First-principles data

Compound & Symmetry & Case & Theory & Remark & Result \\
\hline
zincblende GaAs & F$\bar{4}$3m, no. 216 & Hf–vacancy defect pair (Hf$_{Ga}$–Vac$_{Ga}$), at the energy minimum of the migration path & DFT-r2SCAN & a rival form or path lies close; this method missed its lab check & lowest principal value of the elastic dipole tensor for q = -2, E$_F$ = E$_{VBM}$ (positive = expansive) -2.9 eV; elastic dipole tensor, middle principal component, q = -2, E$_F$ at VBM, positive if the defect expands the lattice -0.9 eV; maximum principal elastic dipole, charge -2, E$_F$ − E$_{VBM}$ = 0 (positive for expansion) -0.5 eV \\
wurtzite-type AlN with magnesium substituted on 8.33% and vanadium on 4.17% of the cation sites & - & unstressed, one Al$_{42}$Mg$_4$V$_2$N$_{48}$ SQS, +P to −P along the lowest unconstrained path located, 48 f.u. switched & DFT (LDA) & not checked against measurements & ferroelectric switching barrier 84.9 meV per formula unit \\
cubic Y$_2$O$_3$ & Ia$\bar{3}$, no. 206 & Al–N defect pair (Al$_{Y}$–N$_{O}$), charge 0, spin 1/2, on the Y site with 6 O at a mean 2.28 Å, about C1 symmetry, nucleus: Y with 5 O at 2.17 to 2.36 Å and 1 N at 2.56 Å, 2.56 Å from the atom with the most spin & DFT-HSE06 & - & N↑ − N↓ in the atom's Voronoi cell 0.022 electrons; atomic s spin population ρ$_s$ (PAW sphere) 0.002 electrons; p-orbital spin population in the atom's PAW sphere 0.017 electrons; N$_d$↑ − N$_d$↓ in the atom's PAW sphere 0.015 electrons; f-projected spin magnetization within the atom's PAW sphere 0.005 electrons \\
interstitial H near the interface of amorphous HfO2 on amorphous SiO2 & - & 5.5 Å into the amorphous HfO2 from interface 2, bonded to 1 O at charge +2, bonded to 3 Hf at charge -1, Fermi level at the VBM of amorphous HfO2, against H2 molecules & HISS & one site in one model; its depth differs with its charge; not checked against measurements & formation energy of the defect with charge q = -1 5.02 eV \\
initially bare Au(100), after adsorbing 0.7 I per nm² & - & 1.34 nm² cell & r²SCAN+rVV10 & from a provisional projection & back-bond strength as mean ICOHP before modification, Au–Au bonds that stay intact at surface Au bonding to 1 added I -0.71 eV; ICOHP_avg,after of retained Au–Au back bonds for surface Au coordinated by 1 added I -0.64 eV \\
the reaction HCHO* → HCO* + H* on Si-terminated ZrSi2(021) (axes c < a < b) & - & - & rev-vdW-DF2 & this method missed its lab check & E$_a$ from the adsorbed reactant 1.13 eV; E$_{TS}$ − E(gas-phase reactant) -0.77 eV \\
Ge-H bond oxidation of GeH$_3$-H by H$_2$O$_2$/HF in water & - & one-step oxidation mechanism, with 3 additional explicit waters, etchant as a preformed complex at 1 M & ωB97M-V/C-PCM//B3LYP-D4 & this method missed its lab check; probably too high, as this functional overestimates saddles with a long O-O bond & ΔG$_{TS}$ vs. isolated reactants (Ge–O + H–O formation, Ge–H + O–O scission, T = 25 °C) 162.1 kJ/mol \\
a shorted capacitor of polar (Pca21) Hf0.5Zr0.5O2 (001) between Ta-ended TaN(111) electrodes & - & 8 cation planes thick, ordered alloy, rock-salt TaN strained to fit the film, abrupt single-domain model, polarization counted from cubic fluorite, with 1/2 O removed for each outermost cation at its top interface, polarized away from the top interface & PBEsol on r²SCAN+rVV10 geometries & not checked against measurements; an electrode reconstructed & out-of-plane electric field in the film (negative when opposite to the polarization) 2.9 MV/cm \\
zinc-blende ZnSe & F-43m & vacancy of Zn, in its lowest form at each charge & DFT-HSE06 & not checked against measurements & P$_{min}$ (q = 0), lowest principal value of the elastic dipole tensor P$_{ij}$ (P > 0 for expansion) -3.4 eV; median of the three elastic dipole tensor eigenvalues for the defect with charge 0 (positive when the crystal tends to expand) 1.4 eV; P$_1$ in the 0 charge state (elastic dipole principal values ordered P$_1$ ≥ P$_2$ ≥ P$_3$, positive for dilatation of the crystal) 3.7 eV \\
exchange reaction W(CH$_3$)Cl$_4$(g) + Al(CH$_3$)$_3$(g) → W(CH$_3$)$_2$Cl$_3$(g) + Al(CH$_3$)$_2$Cl(g) & - & - & ωB97X-D3(BJ) & - & reaction entropy change ΔS at 298 K and a pressure of 1 bar 2.3 J/(mol K); zero-point energy correction to the reaction enthalpy 4.2 kJ/mol \\
gas-phase dissociative ionization e⁻ + RhCp(CO)(thf) → Rh(CO)(thf)⁺ + Cp + 2 e⁻ & - & thf: tetrahydrofuran & ωB97M-V//ωB97X-D3(BJ) & not checked against measurements; a ground state's spin is unsure & thermochemical reaction threshold ΔE(0 K) 9.40 eV \\
AlAs & F$\bar{4}$3m, no. 216 & lattice As atom given an initial recoil energy, 144-atom simulation box at 0 K, one trajectory at recoil energy 29.7 eV, 4 bonded Al neighbours, knock-on along [-0.2 -1 -0.57] at 29° to the direction towards one of them, Al atom 2.1 Å forward along the recoil axis and 1.2 Å off it & RPBE on r²SCAN geometries & not checked against measurements & maximum potential energy along the trajectory relative to the perfect crystal 21.62 eV \\